Simulation summary

formula & system & theory & remark & result \\
\hline
HF attack on a Ge(SiH3)(OH)2-SiH3 cluster representing SiGe with Ge–Si bond rupture in aqueous medium & 4 additional explicit water molecules, 1 M etchant, direct pathway without adduct formation & PBE0-D3(BJ)/SMD//B3LYP-D4 & this method missed its lab check; ωB97M-V's barriers for Ge and SiGe are far above those from measured etch rates & Gibbs free energy barrier at 25 °C (largest rise from the reactants or any preceding minimum) 144.9 kJ mol⁻¹; log10 of the pseudo-first-order Eyring rate constant per bond in s⁻¹ at 25 °C and 1 mol/L etchant -12.6 \\
the aqueous cleavage of the Si-F bond of Si(SiH3)3-F (a cluster model of silicon after a halogen's etch) by acid hydrolysis with H3O⁺ & 4 further explicit waters, etchant at 1 mol/L, associative path & r2SCAN-D4/SMD//B3LYP-D4 & this method missed its lab check; rough, as its top isn't a saddle; probably too high, as the hydronium must stay beside the bond & Gibbs free energy barrier at 25 °C (largest rise from the reactants or any preceding minimum) 77.3 kJ mol⁻¹; log10 of the pseudo-first-order Eyring rate constant per bond in s⁻¹ at 25 °C and 1 mol/L etchant -0.7 \\
oxidative attack of aqueous HO2⁻ on the Si–Sn bond of the SiF3–SnH3 cluster model of SiGeSn & 3 further explicit waters, etchant at 1 mol/L, a second alternative to the lowest path found, multistep oxidation & ωB97M-V/SMD//B3LYP-D4 & this method missed its lab check & Gibbs free energy barrier at 25 °C (largest rise from the reactants or any preceding minimum) 47.8 kJ mol⁻¹ \\
aqueous cleavage of the Si-O bond of the silicon oxynitride cluster model Si(NH2)(OH)2-OSiH3 by OH⁻ with N(CH3)4⁺ & 3 additional explicit water molecules, 1 M preassociated etchant, alternative associative pathway, not the lowest path found & ωB97M-V/SMD//B3LYP-D4 & this method missed its lab check & Gibbs free energy barrier at 25 °C (largest rise from the reactants or any preceding minimum) 64.0 kJ mol⁻¹ \\
Ti-N bond rupture in Ti(NH2)3-NHTi(NH2)3 (model cluster of a nitrogen-rich titanium nitride) by HCl in aqueous solution & adduct-free direct pathway, 1 M etchant as a preformed complex, 3 added explicit waters & PBE0-D3(BJ)/SMD//B3LYP-D4 & this method missed its lab check; the metal has fewer neighbors than in many solids, so may react far more easily than its film; the metal may hold too few waters; ωB97M-V's barriers on metals are below measured ones; forms with a further bridge, which can be much lower, were left out & Gibbs free energy barrier at 25 °C (largest rise from the reactants or any preceding minimum) 67.6 kJ mol⁻¹; lg(k/s⁻¹) per bond from Eyring theory at 25 °C and c(preassociated etchant) = 1 mol/L 1.0 \\
HO2⁻-mediated Ge–Ge bond oxidation of the Ge model cluster Ge(GeH3)(OH)F–GeH3 in water & microsolvated by 3 additional H2O, c(etchant) = 1 mol/L, oxidation in multiple steps & PBE0-D3(BJ)/SMD//B3LYP-D4 & this method missed its lab check; ωB97M-V's barriers for Ge and SiGe are far above those from measured etch rates & Gibbs free energy barrier at 25 °C (largest rise from the reactants or any preceding minimum) 55.2 kJ mol⁻¹; log10 of the pseudo-first-order Eyring rate constant per bond in s⁻¹ at 25 °C and 1 mol/L etchant 3.1 \\
the aqueous cleavage of the Si-O bond of Si(OH)2F-OSi(OH)3 (a cluster model of SiO2) by water & 4 further explicit waters, in pure water, an alternative to the lowest path found, associative path & LC-ωPBE-D3(BJ)/SMD//B3LYP-D4 & this method missed its lab check & Gibbs free energy barrier at 25 °C (largest rise from the reactants or any preceding minimum) 55.3 kJ mol⁻¹ \\
HF attack on an In(OH)2(H2O)-PH2 cluster representing InP with In–P bond rupture in aqueous medium & 6 additional explicit water molecules, 1 M etchant, pathway in which the metal first binds the incoming group & ωB97M-V/C-PCM//B3LYP-D4 & this method missed its lab check; the metal has fewer neighbors than in many solids, so may react far more easily than its film; the metal may hold too few waters; ωB97M-V's barriers on metals are below measured ones & ΔG‡(25 °C, largest rise from reactants or any earlier minimum, incl. off-path) 100.7 kJ mol⁻¹; log10 of the pseudo-first-order Eyring rate constant per bond in s⁻¹ at 25 °C and 1 mol/L etchant -4.9 \\
Ge-Ge bond oxidation of Ge(GeH3)3-GeH3 (germanium cluster model) by H2O2 with F⁻ in aqueous solution & +3 explicit H2O, [preassociated etchant] = 1 M, one-step oxidation & ωB97M-V/C-PCM//B3LYP-D4 & this method missed its lab check; ωB97M-V's barriers for Ge and SiGe are far above those from measured etch rates & Gibbs free energy barrier at 25 °C (largest rise from the reactants or any preceding minimum) 155.7 kJ mol⁻¹; lg(k/s⁻¹) per bond from Eyring theory at 25 °C and c(preassociated etchant) = 1 mol/L -14.5 \\
the aqueous cleavage of the Y-O bond of Y(OH)F(H2O)-OY(OH)2(H2O) (a cluster model of Y2O3) by F⁻ & 3 further explicit waters, etchant at 1 mol/L, a path on which the metal first binds the new group & ωB97M-V/C-PCM//B3LYP-D4 & this method missed its lab check; rough, as its top isn't a saddle; the metal has fewer neighbors than in many solids, so may react far more easily than its film; the metal may hold too few waters; ωB97M-V's barriers on metals are below measured ones; forms with a further bridge, which can be much lower, were left out & Gibbs free energy barrier at 25 °C (largest rise from the reactants or any preceding minimum) 47.8 kJ mol⁻¹; log10 of the pseudo-first-order Eyring rate constant per bond in s⁻¹ at 25 °C and 1 mol/L etchant 4.4 \\
hydrolytic Ge–O bond scission of Ge(OH)3-OH by H3O⁺ in aqueous acid & 3 additional explicit waters, etchant concentration 1 mol/L, associative mechanism, alternative to the lowest-energy path located & ωB97M-V/SMD//B3LYP-D4 & this method missed its lab check; probably too high, as the hydronium must stay beside the bond & Gibbs free energy barrier at 25 °C (largest rise from the reactants or any preceding minimum) 48.8 kJ mol⁻¹ \\
OH⁻-induced splitting of SiF3-N(CH3)SiH3 (SiCN model cluster) at its Si–N bond under aqueous conditions & 3 additional explicit waters, etchant concentration 1 mol/L, associative mechanism, alternative to the lowest-energy path located & r2SCAN-D4/SMD//B3LYP-D4 & this method missed its lab check; ωB97M-V's Si-N barriers are far below those from measured etch rates & Gibbs free energy barrier at 25 °C (largest rise from the reactants or any preceding minimum) 40.6 kJ mol⁻¹ \\
aqueous cleavage of the Zr-O bond of ZrF3-OSi(OH)3 (a cluster model of a silicate of Zr) by acid hydrolysis with H3O⁺ & 3 additional explicit water molecules, 1 M etchant, hydrolysis & ωB97M-V/SMD//B3LYP-D4 & this method missed its lab check; B3LYP-D4 and ωB97M-V disagree, so the saddle may be misplaced; the metal has fewer neighbors than in many solids, so may react far more easily than its film; the metal may hold too few waters; ωB97M-V's barriers on metals are below measured ones; forms with a further bridge, which can be much lower, were left out & Gibbs free energy barrier at 25 °C (largest rise from the reactants or any preceding minimum) 4.6 kJ mol⁻¹; log10 of the pseudo-first-order Eyring rate constant per bond in s⁻¹ at 25 °C and 1 mol/L etchant 12.0 \\
oxidative attack of H2O2 together with HCl on the Si–Si bond of the silicon model cluster SiH(OH)2-SiH3 in water & microsolvated by 3 additional waters, 1 M etchant with its components preassociated, oxidation via a stepwise route & ωB97M-V/SMD//B3LYP-D4 & this method missed its lab check & Gibbs free energy barrier at 25 °C (largest rise from the reactants or any preceding minimum) 93.3 kJ mol⁻¹; lg(k/s⁻¹) per bond from Eyring theory at 25 °C and c(preassociated etchant) = 1 mol/L -3.6 \\
the aqueous cleavage of the Al-O bond of AlF2(H2O)-OAl(OH)2(H2O) (a cluster model of Al2O3) by acid hydrolysis with H3O⁺ & 3 further explicit waters, etchant at 1 mol/L, hydrolysis & r2SCAN-D4/SMD//B3LYP-D4 & this method missed its lab check; the metal has fewer neighbors than in many solids, so may react far more easily than its film; the metal may hold too few waters; ωB97M-V's barriers on metals are below measured ones; forms with a further bridge, which can be much lower, were left out & Gibbs free energy barrier at 25 °C (largest rise from the reactants or any preceding minimum) 39.7 kJ mol⁻¹; log10 of the pseudo-first-order Eyring rate constant per bond in s⁻¹ at 25 °C and 1 mol/L etchant 5.8 \\
aqueous oxidation of the Si-H bond of Si(OSiH3)2(SiH3)-H (a cluster model of silicon's native oxide) by H2O2 with F⁻ & microsolvated by 3 additional waters, 1 M etchant with its components preassociated, oxidation via a stepwise route & ωB97M-V/C-PCM//B3LYP-D4 & this method missed its lab check & Gibbs free energy barrier at 25 °C (largest rise from the reactants or any preceding minimum) 85.0 kJ mol⁻¹; lg(k/s⁻¹) per bond from Eyring theory at 25 °C and c(preassociated etchant) = 1 mol/L -2.1 \\
the aqueous cleavage of the Si-O bond of Si(OH)2-O in the ring Si(OH)2O(SiH2O)3 (a cluster model of SiO2) by HF & 3 further explicit waters, etchant at 1 mol/L, an alternative to the lowest path found, associative path & ωB97M-V/SMD//B3LYP-D4 & this method missed its lab check & Gibbs free energy barrier at 25 °C (largest rise from the reactants or any preceding minimum) 55.4 kJ mol⁻¹ \\
H3PO4 attack on a Zr(OH)F2-OZr(OH)3 cluster representing ZrO2 with Zr–O bond rupture in aqueous medium & microsolvated by 3 additional H2O, etchant at 1 M, associative route (new group binds the metal first), not the lowest identified & ωB97M-V/C-PCM//B3LYP-D4 & this method missed its lab check; the metal has fewer neighbors than in many solids, so may react far more easily than its film; the metal may hold too few waters; ωB97M-V's barriers on metals are below measured ones; forms with a further bridge, which can be much lower, were left out & Gibbs free energy barrier at 25 °C (largest rise from the reactants or any preceding minimum) 93.8 kJ mol⁻¹ \\
Si–Si bond breaking by F⁻ attack on Si(SiH3)F2-SiH3 in water (cluster model for Si) & no extra explicit waters, [etchant] = 1 mol/L, by an associative mechanism & ωB97M-V/SMD//B3LYP-D4 & this method missed its lab check; rough, as its top isn't a saddle; with so few waters the barrier may be far off & Gibbs free energy barrier at 25 °C (largest rise from the reactants or any preceding minimum) 65.9 kJ mol⁻¹; log10 of the pseudo-first-order Eyring rate constant per bond in s⁻¹ at 25 °C and 1 mol/L etchant 1.2 \\
aqueous cleavage of the Ge-O bond of Ge(GeH3)2(OH)-OGeH3 (a cluster model of germanium's native oxide) by water & extra explicit H2O: 3, medium: pure water, mechanism: direct with no adduct & r2SCAN-D4/SMD//B3LYP-D4 & this method missed its lab check & Gibbs free energy barrier at 25 °C (largest rise from the reactants or any preceding minimum) 80.0 kJ mol⁻¹; log10 of the Eyring rate constant per bond (s⁻¹) in pure water at 25 °C -1.2 \\
Si(NH2)2(OH)-NHSiH3 + H3PO4 reaction in water (Si–N bond breaking, silicon nitride cluster model) & associative attack at 1 molar etchant, with 4 more water molecules included explicitly & r2SCAN-D4/SMD//B3LYP-D4 & this method missed its lab check; probably overstates the barrier, as another protonated group would leave first; ωB97M-V's Si-N barriers are far below those from measured etch rates & Gibbs free energy barrier at 25 °C (largest rise from the reactants or any preceding minimum) 31.8 kJ mol⁻¹; log10 of the pseudo-first-order Eyring rate constant per bond in s⁻¹ at 25 °C and 1 mol/L etchant 7.2 \\
Si–Si bond scission by HF2⁻ in water for the silicon model cluster Si(SiH3)(OH)2–SiH3 & no extra explicit waters, [etchant] = 1 mol/L, by an associative mechanism & DLPNO-CCSD(T)/CBS//B3LYP-D4 plus ωB97M-V/SMD solvation & this method missed its lab check; with so few waters the barrier may be far off & Gibbs free energy barrier at 25 °C (largest rise from the reactants or any preceding minimum) 34.7 kJ mol⁻¹; log10 of the pseudo-first-order Eyring rate constant per bond in s⁻¹ at 25 °C and 1 mol/L etchant 6.7 \\
aqueous Si–Si bond cleavage in SiH2F-SiH3 (a cluster model of silicon) by H2O with the assistance of NH3 & associative attack at 1 molar etchant, with 3 more water molecules included explicitly & ωB97M-V/SMD//B3LYP-D4 & this method missed its lab check & Gibbs free energy barrier at 25 °C (largest rise from the reactants or any preceding minimum) 40.7 kJ mol⁻¹; log10 of the pseudo-first-order Eyring rate constant per bond in s⁻¹ at 25 °C and 1 mol/L etchant 5.7; log k_2 (Eyring, per bond, k_2 in M⁻¹ s⁻¹, 25 °C, infinite dilution) 5.7 \\
H3PO4-assisted hydrolysis of the Si–Ge bond in the SiGe cluster model SiH3-GeH3 in aqueous solution & 3 additional explicit water molecules, 1 M etchant, direct pathway without adduct formation & r2SCAN-D4/SMD//B3LYP-D4 & this method missed its lab check; ωB97M-V's barriers for Ge and SiGe are far above those from measured etch rates & Gibbs free energy barrier at 25 °C (largest rise from the reactants or any preceding minimum) 115.5 kJ mol⁻¹; log10 of the pseudo-first-order Eyring rate constant per bond in s⁻¹ at 25 °C and 1 mol/L etchant -7.4 \\